Simulation summary

crystal & system & method & spin population summed over all Na atoms [electrons] & spin population summed over all O atoms [electrons] & spin population summed over all Si atoms [electrons] & spin population summed over all Sn atoms [electrons] \\
\hline
low quartz (SiO$_{2}$) & Na$_{\mathrm{i}}$-Sn$_{\mathrm{Si}}$, charge state 0, total spin 1/2, approximate point group C1 & DD-PBE0 on HSE06 geometries & 0.00 & 0.48 & 0.00 & 0.52 \\